Calculated properties

We ran r2SCAN on Ra2ZrSnO6 (space group #225) and found that its static permittivity is 22.0.
We ran r2SCAN on TlHfS2Cl (space group #11) (uniaxial strain ∥ [010]: -3%) and found that its static permittivity is 22.5.